Simulation summary

harmonic transition-state theory on rev-vdW-DF2 gives the loss of one F atom from adsorbed MoOF₂ to the Mo(321) surface, leaving MoOF* and F* (remark: this method missed its lab check on barriers; no saddle was found on the path) a log10 k_f(200 °C) in s⁻¹ of 11.9, a log10 k_f(300 °C) in s⁻¹ of 12.3, a log10 k_f(400 °C) in s⁻¹ of 12.5 and a base-10 logarithm of the per-site reverse rate constant in s⁻¹ at 300 °C and unit coverages of 5.6.
harmonic transition-state theory on optB88-vdW//rev-vdW-DF2 gives Me-amd* + HCOOH* → HMe-amd* + HCOO* on the Ru(101̄1) surface (HMe-amd: N,N'-dimethylacetamidine, Me-amd: N,N'-dimethylacetamidinate) (remark: the same calculation in rev-vdW-DF2 missed its lab check on barriers) a log10 of the forward rate constant in site⁻¹ s⁻¹ at 200 °C and unit coverages of 7.8, a log10 of the forward rate constant in site⁻¹ s⁻¹ at 300 °C and unit coverages of 8.7, a log10 of the forward rate constant in site⁻¹ s⁻¹ at 400 °C and unit coverages of 9.3 and a base-10 logarithm of the per-site reverse rate constant in s⁻¹ at 300 °C and unit coverages of 2.9.
harmonic transition-state theory on RPBE//rev-vdW-DF2 gives the reaction Rh(cod)* + O* → Rh(cyclo[CH2CH2CHCHCH2CHCHCH])* + OH* on Rh(211) (cod: 1,5-cyclooctadiene) a log10 of the forward rate constant in site⁻¹ s⁻¹ at 200 °C and unit coverages of 1.3, a log10 of the forward rate constant in site⁻¹ s⁻¹ at 300 °C and unit coverages of 3.3, a log10 of the forward rate constant in site⁻¹ s⁻¹ at 400 °C and unit coverages of 4.7 and a base-10 logarithm of the per-site reverse rate constant in s⁻¹ at 300 °C and unit coverages of 2.2.
harmonic transition-state theory on r2SCAN+rVV10//rev-vdW-DF2 predicts that the surface reaction SiH₂N(C(CH₃)(NCH₃))(CH₃)(ads) → Me-amd(ads) + SiH₂(ads) on Ir(111) (Me-amd: N,N'-dimethylacetamidinate) (remark: the same calculation in rev-vdW-DF2 missed its lab check on barriers) has a log10 k_f(200 °C) in s⁻¹ of 3.3, a log10 k_f(300 °C) in s⁻¹ of 5.1, a log10 k_f(400 °C) in s⁻¹ of 6.4 and a base-10 logarithm of the per-site reverse rate constant in s⁻¹ at 300 °C and unit coverages of 1.1.